formula; case; functional; remark; log10 of the binding constant at 25 °C; standard Gibbs energy of reaction at 25 °C [kJ/mol]
reaction [Cu(H2O)6]²⁺ + C5H7O2⁻ ⇌ [Cu(C5H7O2)(H2O)4]⁺ + 2 H2O in aqueous solution; ligand, in any protonation state: acetylacetonate; ωB97M-V/SMD//B3LYP-D4 with 12 explicit outer waters; "this method missed its lab check; the method's mean absolute error on like measurements is 1.8 log units"; 11.8; -67.6